Formula, Symmetry, Functional, Heat of formation [eV atom⁻¹]
Nb5MnRh4, No. 123, r2SCAN meta-GGA, -0.3